CoFe3 (Pm-3m) by LAK (remark: doubtful) → density of states within about 0.2 eV of the Fermi energy 1.433 states/eV per atom, average band velocity magnitude at EF 3.252 10⁵ m/s
ordered Ta1.5Nb1.5Ge (R32), -1.5% uniaxial strain parallel to [0001] by GGA-PBEsol → density of states within about 0.2 eV of the Fermi energy 1.192 states/eV per atom, strain energy 1.879 meV per atom, longitudinal stress in uniaxial tension (+) or compression (−) -2.359 GPa
TaMoS4 (P-6m2) by PBE+D3(BJ) → density of states within about 0.2 eV of the Fermi energy 0.387 states/eV per atom
MoTaS2Se2 (P3m1), ε_biax = -4.5% in the (0001) plane by PW91 → density of states within about 0.2 eV of the Fermi energy 0.496 states/eV per atom